Free carriers (electrons) in Ba$_{3}$Sr$_{4}$O$_{7}$ (space group Immm) was studied in r²SCAN+SOC, where its Seebeck coefficient at 900 K (doping 1e+18 per cm³) equals -652 μV/K, its Seebeck coefficient at 900 K (doping 1e+19 per cm³) equals -454 μV/K, its Seebeck coefficient at 900 K (doping 1e+20 per cm³) equals -260 μV/K and its Seebeck coefficient at 900 K (doping 1e+21 per cm³) equals -98 μV/K.
Ba2Ca2SbAsO (space group I4mm) (at 300 K) was studied in r²SCAN+rVV10, where its median speed (heat carriers along the best direction) equals 2.0 km/s and its median lifetime (heat carriers along the best direction) equals 11 ps.
Rb$_{3}$W$_{2}$Cl$_{9}$ (space group P6$_{3}$/mmc) (at 300 K) was studied in r²SCAN+U+rVV10, where its cubic forces at classical thermal displacements percent of harmonic equals 21, its four phonon percent of heat carrying phonons scattering equals 21 and its tunnelling percent of conductivity equals 32.
Within DFT-r2SCAN, Gd$_{3}$CuSnS$_{7}$ (space group P6$_{3}$) (at 300 K) is found to have a frequency below which heat is carried in 100 nm grains (50%) of 36 cm-1 and a frequency below which heat is carried in 100 nm grains (90%) of 99 cm-1.